{"compound": "Rb₂AgAsS₄", "space_group": "Fddd, orthorhombic", "method": "r²SCAN+rVV10", "energy above hull [meV/atom]": 26, "cohesive energy [eV/atom]": 3.26, "density [g/cm³]": 3.48}